Task: estimate the the study of a defect (r2SCAN, against HSE06's band edges) result for Ag at an interstitial site (Ag_i) in gamma-Y2Si2O7.
Answer: defect's formation energy in mid-gap, under the growth that favours it 3.18 eV and interstitial's formation energy in mid-gap, from its element 3.18 eV

Task: estimate the the study of a defect (r2SCAN, against HSE06's band edges) result for Li at an interstitial site (Li_i) in beta-MgMoO4 (space group C2/m, #12).
Answer: defect's formation energy in mid-gap, under the growth that favours it -0.09 eV and interstitial's formation energy in mid-gap, from its element -2.56 eV

Q: What does the study of a defect (r2SCAN, against HSE06's band edges) give for interstitial S in Si(CN2)2 (space group Pn-3m)?
A: The defect's formation energy in mid-gap, under the growth that favours it is 2.14 eV and the interstitial's formation energy in mid-gap, from its element is 2.14 eV.

Q: What does the study of a defect (r2SCAN+rVV10, against HSE06's band edges) give for interstitial O in Hg2CdTe3 (space group Cc)?
A: The defect's formation energy in mid-gap, under the growth that favours it is 1.58 eV and the interstitial's formation energy in mid-gap, from its element is -0.23 eV.

Q: What does the study of a defect (r2SCAN, against HSE06's band edges) give for a Ni atom occupying a Ga lattice site (Ni_Ga) in Ga3SiCN3 (space group Pm, #6)?
A: The defect's formation energy in mid-gap, under the growth that favours it is 3.81 eV.

Task: estimate the the study of a defect (r2SCAN, against HSE06's band edges) result for interstitial Se in La4Ti3O12 (space group R-3).
Answer: defect's formation energy in mid-gap, under the growth that favours it 3.86 eV and interstitial's formation energy in mid-gap, from its element 3.86 eV

Q: What does the study of a defect (r2SCAN, against HSE06's band edges) give for Mg at an interstitial site (Mg_i) in Be2SnSiP4 (space group I-4, #82)?
A: The defect's formation energy in mid-gap, under the growth that favours it is 2.94 eV and the interstitial's formation energy in mid-gap, from its element is 1.79 eV.

Task: estimate the the study of a defect (r2SCAN+rVV10, against HSE06's band edges) result for interstitial Ni in MgHg2CdSe4 (space group I-42m).
Answer: defect's formation energy in mid-gap, under the growth that favours it 0.99 eV and interstitial's formation energy in mid-gap, from its element 0.70 eV

Task: estimate the the study of a defect (r2SCAN+rVV10, against HSE06's band edges) result for Mg at an interstitial site (Mg_i) in Ag2CdSnS4 (space group Pm, #6).
Answer: defect's formation energy in mid-gap, under the growth that favours it 1.09 eV and interstitial's formation energy in mid-gap, from its element -2.11 eV

Q: What does the study of a defect (r2SCAN, against HSE06's band edges) give for an O self-interstitial (O_i) in BaBi2O6 (space group P-31m, #162)?
A: The defect's formation energy in mid-gap, under the growth that favours it is 0.97 eV and the interstitial's formation energy in mid-gap, from its element is 0.82 eV.

Task: estimate the the study of a defect (r2SCAN+rVV10, against HSE06's band edges) result for Co at an interstitial site (Co_i) in HgCd3S4 (space group P-43m, #215).
Answer: defect's formation energy in mid-gap, under the growth that favours it 1.14 eV and interstitial's formation energy in mid-gap, from its element 0.48 eV

Task: estimate the the study of a defect (r2SCAN+rVV10, against HSE06's band edges) result for S at an interstitial site (S_i) in Cd2Sn2SbAs3 (space group C2, #5).
Answer: defect's formation energy in mid-gap, under the growth that favours it 2.07 eV and interstitial's formation energy in mid-gap, from its element 0.69 eV

Q: What does the study of a defect (r2SCAN+rVV10, against HSE06's band edges) give for Li at an interstitial site (Li_i) in InAsS3 (space group Cmc2_1, #36)?
A: The defect's formation energy in mid-gap, under the growth that favours it is 0.76 eV and the interstitial's formation energy in mid-gap, from its element is -1.95 eV.

Q: What does the study of a defect (r2SCAN, against HSE06's band edges) give for a Ni atom occupying a Sc lattice site (Ni_Sc) in scheelite ScVO4?
A: The defect's formation energy in mid-gap, under the growth that favours it is 1.64 eV.

Task: estimate the the study of a defect (r2SCAN, against HSE06's band edges, with one trapped carrier's self-interaction removed) result for a Cu atom occupying a Hg lattice site (Cu_Hg) in HgZn3S4 (space group Pmn2_1, #31).
Answer: defect's formation energy in mid-gap, under the growth that favours it 0.27 eV

Q: What does the study of a defect (r2SCAN, against HSE06's band edges) give for a vanadium atom occupying a Ga lattice site in GaAs?
A: The defect's formation energy in mid-gap, under the growth that favours it is 1.18 eV.

Task: estimate the the study of a defect (r2SCAN+rVV10, against HSE06's band edges) result for Rh at an interstitial site (Rh_i) in W(N3)6 (space group P-3, #147).
Answer: defect's formation energy in mid-gap, under the growth that favours it 0.26 eV and interstitial's formation energy in mid-gap, from its element 0.26 eV

Task: estimate the the study of a defect (r2SCAN, against HSE06's band edges, with one trapped carrier's self-interaction removed) result for an Ag atom occupying a Zn lattice site (Ag_Zn) in Mg2ZnS3 (space group Cc, #9).
Answer: defect's formation energy in mid-gap, under the growth that favours it 0.34 eV

Task: estimate the the study of a defect (r2SCAN, against HSE06's band edges) result for a Fe atom occupying a Ti lattice site (Fe_Ti) in cubic perovskite SrTiO3.
Answer: defect's formation energy in mid-gap, under the growth that favours it 0.22 eV

Task: estimate the the study of a defect (r2SCAN, against HSE06's band edges, with one trapped carrier's self-interaction removed) result for interstitial Ag in Zn3BeS4 (space group R3m).
Answer: defect's formation energy in mid-gap, under the growth that favours it 2.09 eV and interstitial's formation energy in mid-gap, from its element 2.09 eV

Task: estimate the the study of a defect (r2SCAN, against HSE06's band edges) result for C at an interstitial site (C_i) in MgHgSi2P4 (space group I-4, #82).
Answer: defect's formation energy in mid-gap, under the growth that favours it 3.99 eV and interstitial's formation energy in mid-gap, from its element 3.71 eV

Task: estimate the the study of a defect (r2SCAN, against HSE06's band edges) result for F at an interstitial site (F_i) in monoclinic Cu2GeS3 (space group Cc, #9).
Answer: defect's formation energy in mid-gap, under the growth that favours it 1.44 eV and interstitial's formation energy in mid-gap, from its element -1.84 eV

Q: What does the study of a defect (r2SCAN+rVV10, against HSE06's band edges) give for a Cr atom occupying a C lattice site (Cr_C) in C5H7ON3S·3H2O (space group P-1, #2)?
A: The defect's formation energy in mid-gap, under the growth that favours it is 3.43 eV.

Q: What does the study of a defect (r2SCAN, against HSE06's band edges) give for a Na atom occupying a Hg lattice site (Na_Hg) in AgCuHgSiSe4 (space group I-4, #82)?
A: The defect's formation energy in mid-gap, under the growth that favours it is 0.48 eV.

Task: estimate the the study of a defect (r2SCAN+rVV10, against HSE06's band edges) result for Au at an interstitial site (Au_i) in PdSiSe3 (space group C2/m, #12).
Answer: defect's formation energy in mid-gap, under the growth that favours it 0.91 eV and interstitial's formation energy in mid-gap, from its element 0.91 eV

Q: What does the study of a defect (r2SCAN+rVV10, against HSE06's band edges) give for a Be self-interstitial (Be_i) in MgBeTe2 (space group I-42d, #122)?
A: The defect's formation energy in mid-gap, under the growth that favours it is 2.80 eV and the interstitial's formation energy in mid-gap, from its element is 2.80 eV.

Q: What does the study of a defect (r2SCAN, against HSE06's band edges) give for a Ca atom occupying an Al lattice site (Ca_Al) in Al4C2SeS (space group I-4, #82)?
A: The defect's formation energy in mid-gap, under the growth that favours it is 4.43 eV.

Task: estimate the the study of a defect (r2SCAN, against HSE06's band edges, with one trapped carrier's self-interaction removed) result for Be at an interstitial site (Be_i) in Pb5Zr2Ti3O15 (space group Pmm2, #25).
Answer: defect's formation energy in mid-gap, under the growth that favours it 1.39 eV and interstitial's formation energy in mid-gap, from its element -2.07 eV

Task: estimate the the study of a defect (r2SCAN, against HSE06's band edges) result for Fe at an interstitial site (Fe_i) in Al2HfO5 (space group Cmcm, #63).
Answer: defect's formation energy in mid-gap, under the growth that favours it 1.10 eV and interstitial's formation energy in mid-gap, from its element 1.10 eV

Q: What does the study of a defect (r2SCAN+rVV10, against HSE06's band edges) give for a Cr atom occupying a Sn lattice site (Cr_Sn) in MgZnSn2As4 (space group I-4, #82)?
A: The defect's formation energy in mid-gap, under the growth that favours it is 1.61 eV.

Q: What does the study of a defect (r2SCAN, against HSE06's band edges) give for a Pd atom occupying a B lattice site (Pd_B) in MgB7 (space group Imma, #74)?
A: The defect's formation energy in mid-gap, under the growth that favours it is 4.38 eV.

Q: What does the study of a defect (r2SCAN, against HSE06's band edges) give for a Mg atom occupying a Ge lattice site (Mg_Ge) in BeZnGe2As4 (space group I-42m, #121)?
A: The defect's formation energy in mid-gap, under the growth that favours it is 1.37 eV.